Relaxed structures from a DFT study of Ca on Al's site at the threading mixed (a+c) dislocation in AlN (P63mc)

They can include metastable forms and reference structures, such as a clean host or a free molecule. Learned potentials proposed many of the starting structures, and made any amorphous part.

The defect in the dipole's cell (Al335CaN336, charge -1), relaxed in r2SCAN:
672
Lattice="18.421 -18.8895 1.8583 18.7425 18.8895 -2.6399 0 0 9.9566" pbc="T T T"
N 13.611 11.707 -1.646
N 16.742 11.721 -1.452
N 22.901 11.659 -1.547
Al 27.488 7.24 -1.423
N 19.847 11.694 -1.42
Al 25.941 9.858 -1.276
N 21.571 14.377 -1.278
N 15.411 14.48 -1.335
N 18.504 14.415 -1.239
Al 26.06 4.59 -1.066
Al 24.433 7.215 -1.09
Al 13.527 9.897 -1.101
Al 15.122 7.185 -0.978
Al 22.879 9.875 -1.002
Al 24.466 12.523 -1.021
N 20.391 17.099 -0.974
N 17.311 17.15 -0.968
Al 23.023 4.534 -0.851
Al 18.264 7.208 -0.876
Al 21.366 7.206 -0.912
Al 16.67 9.906 -0.921
Al 19.794 9.894 -0.885
Al 15.179 12.638 -0.905
Al 27.876 2.051 -0.808
Al 16.834 4.508 -0.788
Al 19.952 4.519 -0.768
Al 18.318 12.598 -0.783
Al 21.414 12.571 -0.819
Al 34.488 0.977 -0.658
Al 31.42 1.257 -0.684
Al 24.808 1.887 -0.691
Al 18.671 1.819 -0.576
Al 21.751 1.826 -0.609
Al 16.99 15.326 -0.586
Al 20.084 15.284 -0.571
Al 26.6 -0.719 -0.436
N 31.867 4.672 -0.323
Al 18.898 18.007 -0.276
Ca 28.753 -3.299 -0.073
Al 9.436 0.45 -0.066
Al 33.412 3.706 -0.113
N 7.097 4.413 -0.005
Al 6.548 0.776 0.059
Al 3.49 0.865 0.063
Al 27.167 -6.226 0.19
N 30.833 -4.426 0.178
Al 13.18 -3.684 0.237
N 28.972 4.645 0.306
N 8.841 7.098 0.323
Al 5.43 3.537 0.394
N 10.379 4.266 0.498
N 27.438 7.255 0.457
N 10.418 9.911 0.491
N 8.722 -4.667 0.633
Al 8.62 3.433 0.613
N 25.9 9.884 0.609
Al 11.772 -6.375 0.707
Al 30.457 -6.195 0.673
Al 30.536 3.854 0.7
Al 7.199 6.209 0.714
N 11.97 7.11 0.679
N 7.177 -7.273 0.788
N 26.047 4.562 0.815
N 24.413 7.215 0.796
N 13.539 9.917 0.812
N 32.644 -1.625 0.893
Al 29.017 6.399 0.87
N 15.133 7.178 0.933
N 22.854 9.891 0.89
N 24.417 12.562 0.867
Al 10.261 -9.021 0.97
Al 10.276 -3.878 1.001
N 13.676 4.406 0.978
N 23.035 4.514 1.041
N 18.271 7.204 1.028
N 21.363 7.204 0.983
Al 27.474 9.007 1.032
N 16.674 9.915 0.986
N 19.784 9.904 1.014
N 15.174 12.657 1.004
Al 32.285 -3.49 1.119
N 27.93 1.942 1.082
N 16.852 4.489 1.118
N 19.967 4.507 1.131
Al 10.365 6.124 1.064
N 18.298 12.618 1.12
N 21.38 12.598 1.077
Al 8.749 -6.416 1.201
N 5.827 -4.575 1.167
N 34.494 1.022 1.247
N 31.416 1.354 1.212
N 24.853 1.831 1.21
Al 11.942 8.969 1.232
N 29.546 -0.603 1.285
N 12.495 1.609 1.337
N 15.599 1.76 1.321
N 18.691 1.801 1.326
N 21.775 1.807 1.291
Al 25.983 6.347 1.293
N 20.029 15.319 1.329
N 16.934 15.355 1.317
Al 27.616 3.736 1.364
Al 13.558 6.253 1.438
Al 24.412 8.987 1.366
Al 13.541 11.764 1.415
N 7.793 -1.97 1.501
N 20.512 -0.904 1.53
N 23.592 -0.893 1.504
N 26.676 -0.852 1.484
Al 22.928 6.309 1.538
Al 15.09 9.007 1.488
Al 22.915 11.653 1.542
N 4.725 -1.836 1.607
N 11.316 -1.334 1.636
N 14.347 -0.997 1.639
N 17.43 -0.918 1.571
Al 34.253 -0.817 1.594
Al 12.155 3.438 1.551
Al 24.608 3.638 1.627
Al 16.719 6.307 1.611
Al 19.841 6.31 1.638
Al 18.229 9.008 1.596
Al 21.336 8.99 1.556
Al 16.706 11.72 1.618
N 18.853 18.048 1.622
N 22.323 -14.39 1.715
N 19.206 -14.341 1.723
Al 7.387 -3.752 1.73
N 22.337 -3.613 1.736
Al 31.307 -0.563 1.713
Al 15.318 3.58 1.727
Al 21.544 3.614 1.748
Al 19.836 11.686 1.66
Al 15.282 14.452 1.719
N 19.238 -3.613 1.756
N 25.493 -3.594 1.8
N 9.41 0.482 1.797
Al 18.448 3.612 1.78
N 33.39 3.776 1.757
Al 18.455 14.391 1.836
Al 21.548 14.356 1.806
Al 18.834 -17.983 1.94
N 16.155 -14.27 1.873
N 20.934 -11.688 1.875
N 24.082 -11.739 1.942
N 22.554 -9.02 1.942
N 20.941 -6.316 1.879
N 24.071 -6.321 1.918
N 16.172 -3.635 1.866
N 6.556 0.816 1.948
Al 23.362 0.921 1.926
Al 26.463 0.988 1.852
Al 29.555 1.321 1.865
N 17.838 -11.645 1.968
N 19.434 -8.992 1.96
N 17.845 -6.309 1.963
Al 4.399 -3.645 1.983
Al 14.122 0.832 2.017
N 3.509 0.895 1.962
Al 17.191 0.897 1.995
Al 20.274 0.908 1.973
Al 33.029 1.989 2.009
N 16.347 -8.981 2.129
N 25.7 -9.035 2.076
N 27.23 -6.278 2.113
N 13.153 -3.76 2.103
Al 17.274 17.117 2.104
Al 20.358 17.071 2.101
Al 20.73 -15.299 2.213
N 14.771 -11.61 2.238
N 14.782 -6.343 2.185
Al 19.013 -1.802 2.21
Al 22.097 -1.796 2.18
Al 25.194 -1.768 2.171
Al 28.308 -1.673 2.245
Al 11.169 0.521 2.183
Al 17.661 -15.263 2.286
N 28.794 -3.537 2.273
Al 15.943 -1.826 2.286
Al 9.483 -1.488 2.337
Al 6.34 -1.02 2.282
Al 3.238 -0.926 2.336
N 5.452 3.571 2.301
Al 19.376 -12.583 2.449
Al 22.476 -12.618 2.43
N 13.272 -8.975 2.443
Al 20.816 -4.504 2.379
Al 23.947 -4.492 2.397
Al 12.897 -1.971 2.399
Al 20.989 -9.901 2.515
Al 19.411 -7.198 2.526
Al 22.516 -7.206 2.499
Al 17.741 -4.507 2.455
N 8.632 3.434 2.502
N 30.421 3.73 2.473
Al 16.321 -12.539 2.633
Al 17.906 -9.88 2.617
Al 24.11 -9.929 2.568
Al 25.656 -7.192 2.611
N 11.72 -6.345 2.586
N 30.44 -6.186 2.567
Al 27.166 -4.432 2.584
N 7.227 6.226 2.624
N 11.728 -11.598 2.653
Al 16.35 -7.204 2.692
Al 14.72 -4.554 2.655
Al 8.188 1.592 2.656
Al 5.106 1.742 2.659
Al 2.022 1.799 2.658
N 28.959 6.373 2.748
Al 27.253 -9.943 2.773
N 10.148 -3.663 2.772
Al 31.963 4.611 2.782
Al 14.844 -9.858 2.874
N 10.21 -8.996 2.85
Al 28.812 -7.123 2.907
N 27.427 8.987 2.915
Al 13.295 -12.49 3.023
Al 13.301 -7.212 3.008
N 32.207 -3.438 3.011
N 10.42 6.124 2.986
N 8.694 -6.362 3.08
Al 11.707 -4.557 3.104
Al 30.42 -4.289 3.108
Al 7.099 4.377 3.058
N 11.977 8.958 3.148
N 27.518 3.682 3.226
N 25.929 6.323 3.178
Al 11.793 -9.858 3.257
N 13.585 6.239 3.348
N 24.374 8.973 3.254
N 13.565 11.781 3.33
Al 10.268 -7.251 3.447
N 12.14 3.446 3.445
Al 29.088 4.623 3.413
N 22.887 6.29 3.431
Al 8.811 7.096 3.384
N 15.107 9.009 3.396
N 22.899 11.659 3.431
N 34.217 -0.771 3.489
N 24.54 3.61 3.515
N 16.715 6.295 3.515
N 19.816 6.296 3.537
N 18.228 9.008 3.498
N 21.317 8.986 3.451
N 16.721 11.738 3.529
N 7.286 -3.667 3.596
N 31.277 -0.536 3.589
N 15.297 3.559 3.633
N 21.495 3.586 3.645
Al 10.423 4.3 3.583
Al 27.488 7.239 3.555
Al 10.388 9.926 3.559
N 19.839 11.698 3.559
N 15.307 14.499 3.634
N 26.399 0.983 3.744
N 29.519 1.33 3.749
N 18.413 3.588 3.683
Al 11.95 7.127 3.739
Al 25.941 9.857 3.702
N 18.476 14.418 3.739
N 21.562 14.378 3.7
N 18.851 -17.951 3.842
Al 8.839 -4.627 3.751
N 23.305 0.889 3.824
Al 7.224 -7.258 3.886
N 4.33 -3.6 3.874
N 14.094 0.798 3.912
N 17.153 0.864 3.894
N 20.226 0.876 3.873
N 33.023 2.046 3.886
Al 26.063 4.587 3.911
Al 24.434 7.214 3.888
Al 13.51 9.934 3.858
Al 32.614 -1.667 3.958
Al 13.654 4.451 4.039
Al 15.116 7.196 3.997
Al 22.878 9.875 3.976
Al 24.465 12.522 3.958
N 20.382 17.099 4.003
N 17.291 17.155 4.007
N 20.747 -15.272 4.115
N 18.965 -1.835 4.108
N 22.043 -1.829 4.078
N 25.127 -1.794 4.067
N 28.204 -1.626 4.112
N 11.15 0.551 4.058
Al 23.028 4.529 4.125
Al 18.262 7.212 4.102
Al 21.367 7.205 4.066
Al 16.663 9.916 4.055
Al 19.791 9.896 4.092
Al 15.152 12.657 4.074
N 17.668 -15.232 4.181
N 15.899 -1.865 4.182
N 9.426 -1.384 4.239
N 6.283 -0.967 4.184
N 3.185 -0.881 4.237
Al 27.878 2.037 4.176
Al 16.833 4.512 4.189
Al 19.953 4.52 4.209
Al 18.309 12.601 4.195
Al 21.411 12.571 4.159
N 19.375 -12.563 4.346
N 22.488 -12.597 4.333
Al 5.837 -4.599 4.265
N 17.694 -4.536 4.348
N 20.774 -4.53 4.277
N 23.896 -4.522 4.3
N 12.876 -2.026 4.277
Al 34.476 0.974 4.318
Al 31.39 1.246 4.263
Al 24.823 1.868 4.281
N 20.981 -9.896 4.415
N 19.382 -7.209 4.423
N 22.499 -7.219 4.404
Al 29.55 -0.463 4.437
Al 12.498 1.676 4.407
Al 15.584 1.791 4.395
Al 18.672 1.819 4.402
Al 21.755 1.824 4.369
Al 16.953 15.333 4.375
Al 20.071 15.284 4.405
N 16.306 -12.515 4.519
N 17.883 -9.873 4.509
N 24.118 -9.928 4.476
N 25.655 -7.214 4.524
N 14.657 -4.589 4.538
N 27.064 -4.465 4.487
N 8.137 1.653 4.547
Al 17.36 -17.045 4.563
N 16.305 -7.216 4.581
Al 7.739 -2.046 4.6
Al 17.416 -0.895 4.649
Al 20.492 -0.887 4.608
Al 23.567 -0.872 4.584
Al 26.601 -0.763 4.554
N 1.979 1.841 4.557
N 5.066 1.787 4.559
N 31.88 4.685 4.65
N 27.283 -9.953 4.691
Al 4.692 -1.869 4.684
Al 11.287 -1.214 4.732
Al 14.335 -0.954 4.715
Al 18.89 18.007 4.701
Al 19.242 -14.375 4.805
Al 22.343 -14.418 4.789
N 14.808 -9.86 4.759
N 28.845 -7.13 4.828
Al 19.227 -3.596 4.834
Al 22.315 -3.597 4.804
N 13.259 -12.494 4.899
N 13.244 -7.237 4.892
Al 25.428 -3.557 4.862
Al 9.436 0.45 4.912
Al 33.41 3.7 4.864
Al 16.21 -14.316 4.964
Al 20.949 -11.699 4.953
Al 24.077 -11.746 5.01
Al 19.446 -8.99 5.042
Al 22.549 -9.014 5.016
Al 17.853 -6.296 5.046
Al 20.936 -6.303 4.957
Al 24.053 -6.299 4.996
N 11.623 -4.636 4.972
N 30.423 -4.265 5.039
Al 16.173 -3.609 4.951
Al 6.547 0.776 5.037
Al 3.488 0.865 5.041
N 7.097 4.415 4.973
Al 17.873 -11.661 5.055
N 11.747 -9.875 5.138
Al 25.679 -9.022 5.141
Al 28.605 -3.445 5.074
Al 16.376 -8.979 5.217
Al 27.188 -6.244 5.187
Al 13.18 -3.684 5.215
Al 14.829 -11.63 5.33
N 10.21 -7.279 5.327
Al 14.804 -6.323 5.278
N 28.979 4.655 5.272
N 8.842 7.103 5.302
Al 5.43 3.537 5.372
N 27.44 7.258 5.434
Al 13.317 -8.987 5.537
N 10.378 4.267 5.476
N 10.424 9.927 5.477
Al 30.382 -6.104 5.574
N 8.721 -4.668 5.611
Al 8.62 3.434 5.591
N 25.901 9.886 5.587
Al 11.772 -6.376 5.685
Al 30.553 3.877 5.667
Al 7.199 6.212 5.692
N 11.969 7.11 5.656
Al 11.791 -11.626 5.751
N 7.176 -7.274 5.766
N 26.043 4.576 5.79
Al 29.021 6.404 5.846
N 24.411 7.22 5.774
N 13.545 9.908 5.774
N 24.418 12.562 5.845
Al 10.261 -9.022 5.947
N 32.606 -1.586 5.87
N 15.133 7.175 5.908
N 22.853 9.892 5.867
Al 10.276 -3.879 5.978
Al 32.181 -3.424 6.05
N 13.675 4.406 5.955
N 23.029 4.522 6.016
Al 10.364 6.125 6.042
N 18.27 7.204 6.005
N 21.361 7.206 5.961
Al 27.476 9.01 6.01
N 16.674 9.914 5.963
N 19.784 9.904 5.992
N 15.182 12.663 5.993
N 5.824 -4.575 6.145
N 27.925 1.981 6.062
N 16.851 4.489 6.095
N 19.965 4.508 6.109
N 18.303 12.618 6.098
N 21.382 12.598 6.055
Al 8.749 -6.417 6.179
N 34.488 1.03 6.226
N 31.422 1.423 6.161
N 24.834 1.858 6.175
Al 11.944 8.968 6.208
N 29.54 -0.455 6.288
N 12.495 1.609 6.315
N 15.597 1.76 6.299
N 18.688 1.802 6.303
N 21.768 1.812 6.268
Al 27.618 3.766 6.337
Al 25.981 6.356 6.272
Al 24.411 8.99 6.344
N 20.04 15.321 6.304
N 16.968 15.363 6.28
N 26.568 -0.758 6.415
Al 13.558 6.252 6.416
Al 13.576 11.712 6.4
N 17.32 -17.001 6.462
N 7.791 -1.971 6.479
N 17.427 -0.918 6.549
N 20.501 -0.902 6.507
N 23.564 -0.882 6.481
Al 12.155 3.438 6.529
Al 22.925 6.314 6.516
Al 15.095 8.998 6.465
Al 21.336 8.991 6.534
Al 22.917 11.653 6.52
N 4.722 -1.836 6.585
N 11.316 -1.334 6.614
N 14.345 -0.996 6.617
Al 34.238 -0.808 6.572
Al 24.601 3.654 6.601
Al 16.719 6.305 6.588
Al 19.84 6.311 6.616
Al 18.231 9.006 6.574
Al 16.718 11.714 6.6
Al 19.84 11.685 6.638
N 18.859 18.05 6.599
N 22.322 -14.39 6.693
N 19.205 -14.342 6.701
Al 7.385 -3.753 6.708
N 19.231 -3.613 6.733
N 22.313 -3.612 6.707
Al 31.292 -0.496 6.699
Al 15.317 3.579 6.705
Al 21.542 3.617 6.725
N 33.391 3.789 6.737
Al 15.367 14.456 6.713
N 16.153 -14.273 6.85
N 16.169 -3.635 6.844
N 25.398 -3.566 6.754
N 9.409 0.481 6.775
Al 26.436 1.043 6.828
Al 18.447 3.612 6.758
Al 18.476 14.392 6.814
Al 21.555 14.356 6.784
Al 18.829 -17.983 6.918
N 20.934 -11.688 6.853
N 24.082 -11.738 6.919
N 17.838 -11.646 6.946
N 19.433 -8.993 6.939
N 22.553 -9.021 6.92
N 17.844 -6.309 6.941
N 20.939 -6.317 6.858
N 24.067 -6.317 6.904
N 28.461 -3.353 6.928
N 6.555 0.815 6.926
N 3.507 0.894 6.94
Al 23.355 0.931 6.901
Al 29.58 1.429 6.864
Al 4.394 -3.646 6.961
Al 14.121 0.832 6.995
Al 17.189 0.897 6.973
Al 20.27 0.909 6.95
Al 33.032 2.008 6.987
N 16.348 -8.98 7.107
N 25.7 -9.03 7.05
N 27.231 -6.273 7.081
N 13.153 -3.76 7.081
Al 28.202 -1.519 7.063
Al 17.287 17.119 7.084
Al 20.363 17.072 7.079
Al 20.729 -15.3 7.191
N 14.774 -11.606 7.215
N 14.782 -6.342 7.163
Al 19.007 -1.802 7.188
Al 22.082 -1.795 7.155
Al 25.164 -1.74 7.152
Al 11.169 0.521 7.161
Al 17.659 -15.264 7.264
Al 15.941 -1.826 7.264
Al 9.483 -1.489 7.315
Al 6.339 -1.021 7.26
Al 3.235 -0.927 7.314
N 5.452 3.57 7.279
Al 19.375 -12.583 7.427
Al 22.476 -12.617 7.408
N 13.273 -8.973 7.421
Al 17.737 -4.507 7.434
Al 20.803 -4.505 7.357
Al 23.905 -4.485 7.383
Al 12.896 -1.971 7.377
N 30.412 3.745 7.434
Al 20.989 -9.902 7.494
Al 24.112 -9.928 7.546
Al 19.409 -7.2 7.505
Al 22.513 -7.208 7.48
N 30.486 -6.165 7.522
Al 27.037 -4.391 7.5
N 8.632 3.433 7.48
Al 16.32 -12.54 7.61
N 11.732 -11.594 7.631
Al 17.905 -9.881 7.595
Al 25.66 -7.188 7.599
N 11.72 -6.344 7.564
Al 14.719 -4.554 7.633
Al 8.187 1.591 7.634
Al 5.105 1.741 7.637
Al 2.02 1.798 7.635
N 7.228 6.224 7.602
Al 16.349 -7.204 7.67
N 10.149 -3.662 7.749
N 28.959 6.376 7.727
Al 27.255 -9.935 7.752
N 10.211 -8.994 7.828
Al 31.958 4.613 7.763
N 8.864 8.935 7.811
Al 14.846 -9.857 7.852
Al 28.815 -7.093 7.886
N 27.427 8.988 7.893
Al 13.301 -12.484 8.002
Al 13.302 -7.211 7.987
N 32.306 -3.415 7.957
Al 7.099 4.376 8.035
N 10.421 6.121 7.964
N 8.694 -6.362 8.058
Al 11.707 -4.557 8.082
N 11.982 8.952 8.125
Al 11.794 -9.855 8.235
N 27.518 3.7 8.201
N 25.927 6.327 8.158
N 24.374 8.975 8.232
Al 30.863 -4.503 8.313
N 13.586 6.236 8.327
Al 10.268 -7.25 8.426
N 12.14 3.445 8.423
Al 29.089 4.628 8.399
N 22.885 6.294 8.41
Al 8.812 7.093 8.361
N 15.12 8.987 8.375
N 21.319 8.986 8.43
N 34.23 -0.767 8.468
N 24.533 3.624 8.492
N 16.718 6.289 8.493
N 19.818 6.294 8.516
N 18.234 9.002 8.476
Al 10.391 9.928 8.529
N 7.288 -3.667 8.573
N 31.294 -0.511 8.574
N 15.297 3.558 8.612
N 21.493 3.588 8.624
Al 10.423 4.298 8.561
Al 8.841 -4.627 8.729
N 26.37 1.041 8.726
N 18.413 3.587 8.661
Al 11.95 7.123 8.717
N 18.847 -17.951 8.82
N 23.299 0.898 8.804
N 29.578 1.438 8.77
Al 7.225 -7.258 8.864
N 4.334 -3.6 8.852
N 28.147 -1.33 8.86
N 14.094 0.797 8.89
N 17.151 0.864 8.872
N 20.223 0.877 8.851
N 33.036 2.055 8.872
Al 32.631 -1.648 8.951
N 11.15 0.551 9.036
Al 13.653 4.449 9.018
N 20.746 -15.273 9.093
N 18.962 -1.835 9.087
N 22.038 -1.826 9.057
N 25.125 -1.775 9.058
N 17.667 -15.23 9.159
Al 5.839 -4.599 9.243
N 15.898 -1.865 9.16
N 9.427 -1.385 9.217
N 6.285 -0.967 9.162
N 3.188 -0.88 9.214
N 19.375 -12.563 9.324
N 22.487 -12.599 9.311
N 17.69 -4.536 9.327
N 20.763 -4.529 9.257
N 23.86 -4.515 9.288
N 12.876 -2.026 9.256
N 20.981 -9.897 9.394
N 19.381 -7.21 9.401
N 22.496 -7.222 9.382
N 26.916 -4.537 9.369
Al 29.536 -0.385 9.358
Al 12.497 1.676 9.385
Al 15.583 1.79 9.374
Al 17.359 -17.043 9.541
N 16.306 -12.512 9.497
N 17.883 -9.872 9.488
N 24.116 -9.935 9.453
N 25.647 -7.241 9.507
N 14.655 -4.589 9.517
N 8.138 1.653 9.525
N 1.982 1.841 9.535
N 5.067 1.787 9.537
N 16.305 -7.216 9.559
Al 7.74 -2.046 9.578
Al 17.415 -0.894 9.628
Al 20.49 -0.886 9.587
Al 23.563 -0.868 9.561
N 14.807 -9.859 9.738
Al 4.694 -1.869 9.662
Al 11.287 -1.214 9.71
Al 14.334 -0.954 9.694
Al 19.242 -14.375 9.783
Al 22.342 -14.419 9.767
N 28.863 -7.111 9.805
Al 19.222 -3.595 9.814
Al 22.3 -3.592 9.789
Al 25.416 -3.57 9.833
Al 16.212 -14.311 9.944
N 13.258 -12.492 9.88
Al 20.949 -11.7 9.931
N 13.244 -7.236 9.87
Al 20.936 -6.302 9.934
Al 16.171 -3.609 9.93
Al 24.076 -11.75 9.988
Al 17.874 -11.66 10.033
Al 19.446 -8.99 10.02
Al 22.55 -9.016 9.994
Al 17.852 -6.296 10.024
Al 24.053 -6.299 9.966
N 11.622 -4.636 9.95
N 11.746 -9.873 10.117
Al 25.676 -9.033 10.121
Al 16.376 -8.979 10.196
Al 14.829 -11.629 10.31
N 10.209 -7.278 10.305
Al 14.804 -6.323 10.257
Al 13.317 -8.987 10.516
Al 11.79 -11.624 10.73
N 17.327 -16.998 11.439
